Simulation summary

At the HSE06 level, Al on In's site next to Zn on In's site in bixbyite In2O3 in Ia-3 (charge 0, spin 1/2, on the In site with 6 O at a mean 2.18 Å and the In site with 6 O at a mean 2.19 Å, about C1 symmetry, nucleus: O with 1 Al at 1.99 Å and 2 In at 2.24 to 2.35 Å, with the most spin) (remark: a lower, rearranged state exists) shows an isotropic ¹⁷O hyperfine coupling a of -49.1 MHz, an axial ¹⁷O hyperfine coupling b (A∥ = a + 2b) of -121 MHz, a quadrupole coupling eQVzz/h of ¹⁷O of -13.0 MHz, a field-gradient asymmetry η of 0.13, a net spin on the atom (in its Voronoi cell) of 0.809 electrons and a net s spin on the atom (in its PAW sphere) of 0.012 electrons.

At the HISS level, Zn on Ga's site next to a vacancy of Ga in wurtzite GaN in P63mc (net spin 2 μB at charge 0 and 3 μB at charge -1, in a metastable form at charge 0) (remark: the same atoms are lower as another defect; may be a broken-symmetry spin state; the spin is unsure; such values missed their lab check) shows a relaxation energy (charge 0, from the geometry of charge -1) of 0.71 eV, a Huang Rhys factor (charge 0, from the geometry of charge -1) of 18, an effective phonon energy (charge 0, along the 0/-1 configuration coordinate) of 36 meV, a relaxation energy (charge -1, from the geometry of charge 0) of 0.65 eV, a Huang Rhys factor (charge -1, from the geometry of charge 0) of 16 and an effective phonon energy (charge -1, along the 0/-1 configuration coordinate) of 36 meV.

At the ωB97M-V/SMD//B3LYP-D4 level, aqueous-phase Si–Br bond breaking induced by the HF2⁻ ion in Si(SiH3)3–Br (model cluster for halogen-etched silicon) (microsolvated by 2 extra waters, 1 mol/L etchant, associative route) (remark: this method missed its lab check; the change with temperature is unreliable; rough, as its top isn't a saddle) shows a Gibbs energy barrier at 80 °C (largest rise from the reactants or any minimum reached first) of 38.0 kJ/mol and a log10 of the Eyring rate per bond in s⁻¹ (80 °C, 1 mol/L of etchant) of 7.3.

At the HSE06 level, the sulfur–zinc complex (S(Si)–Zn(Si)) in Si-I (charge +1, spin 1/2, about Cs symmetry, nucleus: Zn with 3 Si at 2.34 to 2.41 Å and 1 S at 2.59 Å, part of the defect, 2.41 Å from the atom with the most spin) (remark: probably depends on the cell's size) shows a net spin on the atom (in its Voronoi cell) of 0.117 electrons, a net s spin on the atom (in its PAW sphere) of -0.003 electrons, a net p spin on the atom (in its PAW sphere) of 0.058 electrons and a net d spin on the atom (in its PAW sphere) of 0.008 electrons.